Computed values

PtNaIO6 in P-31c was studied in DFT-r2SCAN, where its calculated spin-orbit-corrected direct band-gap energy equals 2.54 eV. Within DFT-r2SCAN, In2TlIO8 in Cmmm is found to have a calculated spin-orbit-corrected direct band-gap energy of 0.79 eV. Within r2SCAN+rVV10, BaTeS2 in Imm2 is found to have a calculated spin-orbit-corrected direct band-gap energy of 1.27 eV. Within r2SCAN+rVV10, K4TlBr5 in I4/m is found to have a calculated spin-orbit-corrected direct band-gap energy of 3.60 eV. C8H16F4O2Te in P-1 was studied in r2SCAN+rVV10, where its calculated spin-orbit-corrected direct band-gap energy equals 4.71 eV. PbGa2O5 in Cmcm was studied in DFT-r2SCAN, where its calculated spin-orbit-corrected direct band-gap energy equals 1.55 eV. URaO4 in Pbcm was studied in DFT-r2SCAN, where its calculated spin-orbit-corrected direct band-gap energy equals 1.86 eV. Pb2PoI2 in R-3m was studied in r2SCAN+rVV10, where its calculated spin-orbit-corrected direct band-gap energy equals 0.43 eV.